Simulation summary

Compound, Space group, Functional, Result
Ag2Cl6Pu, P2_1/c, r2SCAN+rVV10, magnitude of the spin contribution to the plutonium magnetic moment in the presence of SOC 3.74 μ_B; net spin moment μS from a spin-orbit calculation 3.84 μB per formula unit
O4TaZr, I4_1md, r2SCAN meta-GGA, magnitude of the spin contribution to the tantalum magnetic moment in the presence of SOC 0.22 μ_B
AcBaMnO4, I4mm, r2SCAN+U, magnitude of the spin contribution to the manganese magnetic moment in the presence of SOC 3.53 μ_B; net spin moment μS from a spin-orbit calculation 4.00 μB per formula unit
K3S6UY2, C2/m, r2SCAN+rVV10, magnitude of the spin contribution to the uranium magnetic moment in the presence of SOC 2.45 μ_B; net spin moment μS from a spin-orbit calculation 2.88 μB per formula unit
Co5TaTi4, P4/mmm, r2SCAN meta-GGA, magnitude of the spin contribution to the titanium magnetic moment in the presence of SOC 0.25 μ_B; magnitude of the spin contribution to the tantalum magnetic moment in the presence of SOC 0.18 μ_B; net spin moment μS from a spin-orbit calculation 5.53 μB per formula unit
Br4Cl2TaTl2, C2/m, r2SCAN+rVV10, magnitude of the spin contribution to the tantalum magnetic moment in the presence of SOC 0.50 μ_B
As4FeIr, P2/m, r2SCAN meta-GGA, magnitude of the spin contribution to the iron magnetic moment in the presence of SOC 0.92 μ_B; magnitude of the spin contribution to the iridium magnetic moment in the presence of SOC 0.26 μ_B
aragonite-type AmBO3, -, r2SCAN meta-GGA, magnitude of the spin contribution to the americium magnetic moment in the presence of SOC 5.35 μ_B
B4MnW3, Pmm2, r2SCAN meta-GGA, magnitude of the spin contribution to the manganese magnetic moment in the presence of SOC 2.51 μ_B; net spin moment μS from a spin-orbit calculation 2.64 μB per formula unit
BaBr6LiPu, P-31c, r2SCAN+U, magnitude of the spin contribution to the plutonium magnetic moment in the presence of SOC 4.65 μ_B; net spin moment μS from a spin-orbit calculation 4.86 μB per formula unit
Cm2SiBr2, P-3m1, r2SCAN+rVV10, magnitude of the Cm spin magnetic moment with spin-orbit coupling 6.60 μ_B; magnitude of the spin contribution to the silicon magnetic moment in the presence of SOC 0.16 μ_B; net spin moment μS from a spin-orbit calculation 13.67 μB per formula unit
CoHf2Rh, Fm-3m, r2SCAN meta-GGA, magnitude of the spin contribution to the cobalt magnetic moment in the presence of SOC 1.57 μ_B; magnitude of the spin contribution to the rhodium magnetic moment in the presence of SOC 0.24 μ_B